## (0001)-oriented β-Si$_{3}$N$_{4}$ capped with Cl and NH at respective areal densities of 6.0 and 6.0 per nm², etch step (*N)2(*NH)SiCl + HF(g) + HF(g) → (*N)(*NH)SiClF + *NH + HF(g) (HF breaking the Si-N back bond (to *N), with a second HF as the proton's relay), 1.50 nm² cell
RPBE//r2SCAN+rVV10 results
remark: r2SCAN+rVV10 missed its lab check on barriers; a higher saddle may lie on the way; the saddle covers only a later part of the step
activation barrier (from the adsorbed state): 2.71 eV
transition-state energy (relative to the separated reactants): 2.57 eV

## I-terminated Ge(100)-(2×1) (one I per dimer atom), etch step (*Ge)2(*GeI)GeI + I2(g) → (*Ge)(*GeI)GeI2 + *GeI (I2 breaking the Ge-Ge back bond), 1.28 nm² cell
HSE06-D3(BJ)//r2SCAN+rVV10 results
remark: r2SCAN+rVV10 missed its lab check on barriers; a barrierless path may exist; a higher saddle may lie on the way; a lower path may exist; its electronic state is in doubt; the saddle may be that of another motion
activation barrier (from the adsorbed state): 1.93 eV
transition-state energy (relative to the separated reactants): 1.49 eV
reverse barrier: 0.56 eV
overall barrier (largest rise from any state to a later one): 1.93 eV

## OH-terminated α-cristobalite SiO$_{2}$(101), 4.9 single SiOH/nm², reaction O-H* + HfCp2Cl2 → O-Hf(C5H5)2Cl* + HCl (first ligand exchange), 1.63 nm² cell
ωB97M-V//r2SCAN+rVV10 results
remark: r2SCAN+rVV10 missed its lab check on barriers
activation barrier (largest rise from a minimum to a saddle): 0.52 eV
reverse barrier (largest rise from a minimum to a saddle): 0.38 eV

## bare monoclinic HfO2(-111), reaction BCl3 → BCl2* + Cl* (dissociative adsorption), 1.31 nm² cell
r2SCAN+rVV10 results
remark: this method missed its lab check on barriers
activation barrier (from the adsorbed state): 0.17 eV
transition-state energy (relative to the separated reactants): -2.78 eV
reverse barrier: 0.09 eV

## Si(100)-2×1 with each dimer capped by one NH$_{2}$ and one H and all NH$_{2}$ aligned along one side of the row, etch step (*Si)2(*SiH)Si(NH2) + HBr(g) → (*Si)2(*SiH)SiBr + NH3(g) (HBr replacing NH2), 1.18 nm² cell
rev-vdW-DF2//r2SCAN+rVV10 results
remark: r2SCAN+rVV10 missed its lab check on barriers; a higher saddle may lie on the way; a lower path may exist; the saddle covers only a later part of the step
activation barrier (from the adsorbed state): 0.48 eV
transition-state energy (relative to the separated reactants): -0.57 eV

## α-Al$_{2}$O$_{3}$(0001) after chlorination, with 5.1 terminal Cl/nm² and 5.1 bridging OH/nm², reaction O-H* + SiH2Cl2 → O-SiH2Cl* + HCl (first ligand exchange), 1.37 nm² cell
RPBE//r2SCAN+rVV10 results
remark: r2SCAN+rVV10 missed its lab check on barriers
activation barrier (from the adsorbed state): 2.80 eV
transition-state energy (relative to the separated reactants): 3.26 eV
reverse barrier (largest rise from a minimum to a saddle): 0.45 eV
overall barrier (largest rise from any state to a later one, desorption included): 3.26 eV